Simulation summary

r2SCAN gives AlSr₂BaO₄F (space group No. 140) (-2.4% biaxial (110) strain at constant perpendicular cell length) a hole eff. mass (directional harmonic avg.) of 1.797 mₑ, an elastic strain energy of 14.16 meV/atom and a mean in-plane normal stress in the tension-positive convention of -6.754 GPa.
SOGGA gives RaAs2O6 (space group P-31m) (+2.4% uniaxial strain along [1-100], other dimensions held) (remark: doubtful) a hole eff. mass (directional harmonic avg.) of 2.298 mₑ.
r2SCAN+D3(BJ) predicts that C₁₂H₁₀Cl₂ZnN₂O₄ (space group No. 2) (uniaxially strained by -1.5% along [100]) (remark: doubtful) has a hole eff. mass (directional harmonic avg.) of 1.393 mₑ.
BEEF-vdW gives CdF₂ (space group No. 62) ((010) in-plane biaxial strain of +3%) (remark: doubtful) a hole eff. mass (directional harmonic avg.) of 6.493 mₑ.
PBEsol+SOC predicts that LiLuNiSn (space group F-43m) has a hole eff. mass (directional harmonic avg.) of 0.290 mₑ.
As measured, TiO2 (anatase, I41/amd) has a hole mass of 0.8 m_e (298 K). vdW-DF-cx predicts that ramsdellite TiO₂ has a hole eff. mass (directional harmonic avg.) of 1.696 mₑ.
BEEF-vdW predicts that NbBi₂LiO₆ (space group No. 146) (remark: doubtful) has a hole eff. mass (directional harmonic avg.) of 2.769 mₑ.
r2SCAN+rVV10 gives C₆H₁₈Cr₂N₁₂ (space group No. 148) (pressurized to 2 GPa) (remark: doubtful) a hole eff. mass (directional harmonic avg.) of 7.515 mₑ.